Simulation summary

h-boron nitride in P6$_{3}$/mmc, nearest-neighbor V$_\text{B}$–C$_\text{B}$ pair, at the measured lattice, charge -1, spin 1/2, about Cs symmetry, nucleus: B with 3 N at 1.39 to 1.50 Å, 1.39 Å from the atom with the most spin / DD-PBE0 on HSE06 geometries / isotropic ¹¹B hyperfine coupling a 5.04 MHz / axial ¹¹B hyperfine coupling b (A∥ = a + 2b) 5.39 MHz / quadrupole coupling eQVzz/h of ¹¹B 3.27 MHz / net spin on the atom (in its Voronoi cell) 0.009 electrons